DFT results

Q: What does HSE06 give for a 2D form of ordered GeSe0.5Te0.5 (+3% uniaxial strain along the shortest lattice vector, other dimensions fixed) (remark: doubtful)?
A: The ionization potential is 4.64 eV.

Task: estimate the MGGAC result for AlBNP (C2/m).
Answer: calculated band gap 2.03 eV

Q: What does mBJ give for VCoNiSi3 (R3m) (+2.25% uniaxial strain along [1-100])?
A: The median energy of the optical transitions is 2.291 eV.

Q: What does PET-OMAD-S (machine-learned potential) give for Pt4Cu3 (#146)?
A: The formation energy is -0.10 eV per atom.